First-principles data

- rhombohedral KO12Sb3Zn4 (R3): HSE06 hybrid DFT (remark: without LO-TO splitting) top zone-centre optical mode 730 cm-1
- scheelite GeHfO4: r2SCAN meta-GGA (remark: without LO-TO splitting) top zone-centre optical mode 800 cm-1
- orthorhombic BaO2Rb2 (Pbcn): PBE0 (remark: without LO-TO splitting) top zone-centre optical mode 383 cm-1
- tetragonal AgInSe4Sn (I-4): r2SCAN+rVV10 (remark: without LO-TO splitting) top zone-centre optical mode 239 cm-1
- tetragonal ordered ZnTe0.5Se0.5 (P-4m2): HSEsol (remark: without LO-TO splitting) top zone-centre optical mode 198 cm-1
- monoclinic NaCo2(SeO4)2(OH)·H2O (Cm): r2SCAN+U (remark: without LO-TO splitting) top zone-centre optical mode 3581 cm-1
- monoclinic ordered CuAlSe0.5S1.5 (C2): r2SCANh (remark: without LO-TO splitting) top zone-centre optical mode 442 cm-1
- Ca6TiO8 (Fm-3m): r2SCANh (remark: without LO-TO splitting) top zone-centre optical mode 600 cm-1
- SiTe (Cmc21): r2SCAN+rVV10 (remark: without LO-TO splitting) top zone-centre optical mode 508 cm-1
- TiGe7O16 (Immm): HSE06 hybrid DFT (remark: without LO-TO splitting) top zone-centre optical mode 870 cm-1
- delafossite-type CuN2Nb: r2SCANh (remark: without LO-TO splitting) top zone-centre optical mode 790 cm-1
- orthorhombic GaO5ScSr2 (Ima2): r2SCAN meta-GGA (remark: without LO-TO splitting) top zone-centre optical mode 738 cm-1
- orthorhombic GaMg2N4P (Pmn2_1): r2SCAN meta-GGA (remark: without LO-TO splitting) top zone-centre optical mode 936 cm-1
- orthorhombic BaGe2O5 (Cmce): r2SCANh (remark: without LO-TO splitting) top zone-centre optical mode 911 cm-1
- orthorhombic BrKO4 (Pnma): HSE06 hybrid DFT (remark: without LO-TO splitting) top zone-centre optical mode 967 cm-1
- triclinic AgFeO7V2 (P-1): r2SCAN+U (remark: without LO-TO splitting) top zone-centre optical mode 970 cm-1